DFT results

La3Pt4In7 in C2/m, (0 0 1)-oriented surface by r²SCAN+rVV10 -> E_vac − E_F 4.02 eV
ZnAl2 in P-3m1, (01-12)-oriented surface by r2SCAN -> E_vac − E_F 4.11 eV
ordered Hf0.8Ti0.2C in I4/m, (0 0 1)-oriented surface by r2SCAN -> E_vac − E_F 4.21 eV
TiTaC in C2/m, (3 1 -1)-oriented surface by r2SCAN -> E_vac − E_F 4.46 eV
hcp Cu, (10-10)-oriented surface by r²SCAN+rVV10 -> E_vac − E_F 4.81 eV; vs observed: Cu (phase not stated): work function 4.65 eV (polycrystal or average over low-index faces)
Rh3Sn7 in Im-3m, (3 2 1)-oriented surface by r2SCAN -> E_vac − E_F 4.47 eV
V8N in C2/m, (001) surface by r2SCAN -> E_vac − E_F 4.46 eV
CsCl-type RuSi, (2 1 1)-oriented surface by r²SCAN+rVV10 -> E_vac − E_F 4.91 eV
Cu5Au3 in Cmmm, (1 1 1)-oriented surface by RPBE -> E_vac − E_F 4.51 eV
La4Bi3Te in R-3m, (01-15)-oriented surface by r²SCAN+rVV10 -> E_vac − E_F 3.38 eV
TmNb2Al4 in I4/mmm, (1 0 3)-oriented surface by r²SCAN+rVV10 -> E_vac − E_F 3.85 eV
CaMgPb in Pnma, (100) surface by r²SCAN+rVV10 -> E_vac − E_F 2.30 eV
Ti4NiBi2 in I4/mcm, (1 1 0)-oriented surface by r2SCAN -> E_vac − E_F 4.71 eV
CoB in Cmcm, (1 1 1)-oriented surface, no spin by r2SCAN -> E_vac − E_F 5.33 eV
Sr3Ag2Ga9 in Immm, (012) surface by r2SCAN -> E_vac − E_F 3.55 eV
Lu2Co3Al in R-3m, (01-12)-oriented surface by r2SCAN -> E_vac − E_F 3.56 eV
ScCuIn2 in Cmcm, (0 1 0)-oriented surface by r²SCAN+rVV10 -> E_vac − E_F 3.74 eV
Zr3TaSe8 in R-3m, (0001)-oriented surface by r²SCAN+D4 -> E_vac − E_F 5.13 eV
Mg7Ag12Ga in R3m, (11-20) surface by r2SCAN -> E_vac − E_F 4.20 eV
YTaGeH in P4/nmm, (001) surface by r²SCAN+rVV10 -> E_vac − E_F 4.07 eV
Mg3NiRh2 in Cmmm, (110) surface by r2SCAN -> E_vac − E_F 3.90 eV
AgAuTe in C2/m, (0 0 1)-oriented surface by r2SCAN -> E_vac − E_F 5.01 eV
ThRh3As2 in C2/m, (10-1) surface by r2SCAN -> E_vac − E_F 4.41 eV
Y2CuGeBi in P6_3/mmc, (10-13)-oriented surface by r2SCAN -> E_vac − E_F 4.14 eV
NbPd6Al in P4/mmm, (1 1 1)-oriented surface by r2SCAN -> E_vac − E_F 4.58 eV
TaMn in Pm-3m, (2 1 1)-oriented surface, no spin by PBEsol -> E_vac − E_F 3.97 eV
NiRhBe2 in Fm-3m, (110) surface, no spin by r2SCAN -> E_vac − E_F 4.94 eV
Zr2GaSb3 in P-4m2, (1 1 1)-oriented surface by r2SCAN -> E_vac − E_F 4.40 eV
Ca2Al3Sn in R-3m, (02-21)-oriented surface by r2SCAN -> E_vac − E_F 3.54 eV
Sm2Ir2Cd in Immm, (1 0 1)-oriented surface by r2SCAN -> E_vac − E_F 3.13 eV
Ta3Os2 in I4/mmm, (1 0 5)-oriented surface by r2SCAN -> E_vac − E_F 4.62 eV
AgPSe in Pnma, (0 1 1)-oriented surface by r2SCAN -> E_vac − E_F 5.35 eV